An atomically thin sheet of Hf₄NbS₁₀ in C2/m (1 layer) was studied in HSE06+D3(BJ) (remark: doubtful), where its WF equals 5.5 eV.
Within N12, an atomically thin sheet of 12H-CdI₂ in P3̄m1 (2 layers) is found to have an ionization potential (IP) of 6.1 eV.
ThNiAl (101̄0) in P6̄2m (12.0 Å film) was studied in hybrid DFT (HSE06), where its WF equals 3.0 eV.
Within HISS, a neutral Ru interstitial in Ru5Al6 in C2/m (33-atom cell) is found to have an electronic density of states near the Fermi level (within about 0.4 eV) of 0.402 states/eV per atom.
Rh₆BSn₄ in P6₃/mmc was studied in HSEsol, where its electronic density of states near the Fermi level (within about 0.4 eV) equals 0.181 states/eV per atom.
Within hybrid DFT (HSE06), BaPt₃As (100) in Cmcm (12.7 Å film) is found to have a WF of 3.6 eV.
Mo₂RuTe₄ in P1̄ was studied in DFT (PBEsol), where its isotropic shear modulus μ (Hill approximation) equals 24.79 GPa, its Young's modulus (Voigt–Reuss–Hill average) equals 62.78 GPa, its isotropic Poisson ratio (VRH) equals 0.266, its longitudinal wave velocity of the polycrystalline aggregate equals 3.157 km s⁻¹, its isotropic aggregate V_S equals 1.783 km s⁻¹ and its Debye temperature from elastic constants equals 203.5 K.
The point defect Y_Sn (site 1 of 2) in FeSn₂ in Fmmm (1 in 24) was studied in DFT (PBEsol), where its energy of substitution equals -0.8 eV.
La₂AsP in P4/mmm was studied in DFT (r2SCAN) (remark: doubtful: the gap is so narrow that the bands may be crossed or inverted), where its calculated band gap equals 0.1 eV.
YMn₃Al₃GaO₁₂ in R3̄ was studied in DFT (PBEsol) (remark: not the ground state), where its net spin moment equals 0.6 μ_B/atom.
Within DFT (r2SCAN), VGe in P213 is found to have an electronic density of states near the Fermi level (within about 0.2 eV) of 0.489 states/eV per atom.
MnPt5 in C2/m was studied in DFT (PBEsol), where its electronic density of states near the Fermi level (within about 0.4 eV) equals 1.068 states/eV per atom and its largest atomic spin magnetic moment equals 3.681 Bohr magnetons.
Within optB88-vdW, SrZnGa (100) in Imm2 (9.2 Å film) is found to have a WF of 3.6 eV.
Within DFT (PBEsol), NbW₃Mo₂ (110) in P4/mmm (8.9 Å film) is found to have a surface energy per unit area of 3.2 J m-2.
Within hybrid DFT (HSE06), RhFeNi₂O₆ in R3 is found to have a calculated largest gap near E_F of 1.113 eV, a calculated gap between the highest occupied and lowest unoccupied levels of 0.429 eV and a largest atomic spin magnetic moment of 4.087 Bohr magnetons.
Within DFT (r2SCAN), the point defect Sb_Sn in Au₂Cu₂Sn in P4/mbm (1 in 6) is found to have an energy of substitution of 0.3 eV.
Within DFT (LDA), InBiS₂ in Cm is found to have a V/N of 25 Å^3/atom.
Within DFT (r2SCAN), RuCo₃Ni₃ (112̄0) in R3m (6.3 Å film) is found to have a WF of 4.4 eV.
Within vdW-DF3-opt2, the (100) surface of BaSr2Pd2 in Cmc21 (8.9 Å film) is found to have an electronic density of states near the Fermi level (within about 0.2 eV) of 0.550 states/eV per atom.
Ta substituting for Mg in MgCN2 in R-3m (1 in 16) was studied in DFT (r2SCAN), where its lattice parameter a equals 3.260 Å, its c-axis length equals 14.17 Å, its average bond length at the dopant site (6 nearest neighbors) equals 2.256 Å and its volumetric strain based on volume per atom equals 0.651 %.
Within DFT (PBEsol), GdCuO₃ in Pnma is found to have a net spin moment of 1.4 μ_B/atom.
A (010)-oriented slab of Ti₄Fe₂As₃ (about 11 Å thick ({10-10} on the underlying hexagonal axes), with Hf for the outermost Ti) was studied in DFT (PBEsol), where its net spin moment equals 0.4 μ_B/atom.
An atomically thin sheet of Pt₃TeS₄Se in R3 (2 layers) was studied in HSE06+D3, where its calculated band gap equals 1.1 eV.
Within hybrid DFT (HSE06), the point defect Cl_F in B2 KF (1 in 16) is found to have a lattice parameter a of 3.277 Å, an average bond length at the dopant site (8 nearest neighbors) of 2.994 Å and a volumetric strain based on volume per atom of 4.777 %.